We ran r2SCAN+rVV10//rev-vdW-DF2 on the reaction CH<sub>3</sub>C(CH<sub>2</sub>)C(CH<sub>2</sub>)(CH<sub>3</sub>)O* + O* → CH<sub>3</sub>C(CH<sub>2</sub>)(O)C(CH<sub>2</sub>)CH<sub>2</sub>* + OH* on the Ru(10-11) surface (remark: not checked against measurements) and found that its reaction energy relative to isolated adsorbed species, without coadsorbate interactions is 0.00 eV. We ran rev-vdW-DF2 on the dissociation of adsorbed N<sub>2</sub>H<sub>4</sub> into adsorbed NH<sub>2</sub>NH and H on NH-precovered Mo(110) (12.5 NH per nm²) (A = 1.12 nm²) (remark: not checked against measurements) and found that its reaction energy relative to isolated adsorbed species, without coadsorbate interactions is -0.53 eV.